Calculated properties

- IrOsSbTeSeS (P21), neutral Te vacancy: r2SCAN+rVV10 change of the net moment by a vacancy 0.00 μB
- Rh2O3(II)-type Fe2O3 (Pbcn): r2SCAN+U calculated least direct gap 2.20 eV [measured: Fe2O3 (corundum, R-3c): smallest direct gap 2.58 eV (photoelectrochemical spectral response)]
- Ba2CuScO3Te (P4/nmm): HSE06 calculated band gap 2.1 eV
- CaBi2O4 (P42/mbc), (1 1 1) facet: r²SCAN (remark: perhaps lowered by a distortion) surface energy 0.5 J/m²
- PdTl2 (I4/mmm): r²SCAN formation energy -0.1 eV per atom
- Ta2BN (Cmcm): r²SCAN shear modulus 197 GPa, Young's modulus 491 GPa
- La3NTe3 (Pnma), (100) surface: r²SCAN ionization potential 5.1 eV
- KLiAgSbSe4 (I-4): an optimally tuned hybrid (PBE-based, with a spin-orbit correction) calculated excess of the least direct gap over the band gap, by the optimally tuned hybrid 0.00 eV
- Co2AlSi (Fm-3m): r²SCAN mean surface energy of the equilibrium shape 1.95 J/m², flatness of the equilibrium shape 1, elongation of the equilibrium shape 1, sphericity of the equilibrium shape 0.90, formation energy of a 5 nm particle -0.342 eV per atom
- chalcopyrite CuGaTe2 (I-42d): HSE06 calculated band gap 1.4 eV [measured: band gap 1.24 eV (chalcopyrite, direct)]
- Ag2Al6AsP3S4 (Pm), carriers: holes: HSE06 with spin-orbit coupling where it matters, averaged at 300 K, over all directions mean hole mass in HSE06 0.55 mₑ
- CaSnTeO6 (P-31c): HSE06 calculated band gap 4.7 eV
- cubic Rb3Sb (Fm-3m): r2SCAN+rVV10 calculated band gap 1.1 eV [measured: band gap 1.0 eV (cubic, Li3Bi type, p-type)]
- Ba3Si6O12N2 (R-3): HSE06 calculated band gap 6.6 eV [measured: Ba3Si6O12N2 (P-3): optical gap 5.25 eV (powder, Tauc plot with exponent 1/2, diffuse reflectance)]
- Mg7Pt23Au4 (Cmmm), temperature: 1200: PET-MAD, by classical dynamics at 300 K linear thermal expansion at 300 K in dynamics under a universal potential 14.6 10⁻⁶/K
- ThSiPO2N3 (P21/c): r²SCAN formation energy -2.1 eV per atom
- Ca2TiO4 (Fd-3m): r²SCAN formation energy -3.3 eV per atom
- LaOs2B2 (P6222), (20-21) surface: r2SCAN+rVV10 surface energy 2.1 J/m²
- B4O3N2 (Cm): HSE06 calculated least direct gap 5.53 eV
- Ti6Sn2C5 (P-3m1), (0001) facet: r²SCAN surface energy 0.6 J/m²
- CeMn7Pt24 (Pm-3m): r²SCAN shear modulus 79 GPa, Young's modulus 213 GPa
- HfTi2N3 (P63/mmc), (10-12) facet: r²SCAN work function 3.5 eV
- Ho3Ni6Si2 (Im-3m): r²SCAN shear modulus 78 GPa, Young's modulus 195 GPa
- Co3Ga3Ge (R-3m): r²SCAN bulk modulus 164 GPa